| crystal | symmetry | system | method | result |
|---|---|---|---|---|
| Ti3W3Al2C4 | P-3m1 | - | PBE | formation energy -0.38 eV/atom |
| MoSi2-type Hf2Cu(001) surface | I4/mmm | 5.6 Å film | r2SCAN | calculated band gap 0.00 eV |
| ordered ZnS0.5Se0.5(11-20) surface | R3m | 5.8 Å film | PBE0@PBE | calculated smallest direct gap 3.983 eV |
| Sb4Se3SI4 | Pm | - | PET-OMat-S+D3(BJ) (machine-learned potential) | energy of mixing from SbSeI and SbSI in the Pnma structure 2.073 meV/atom |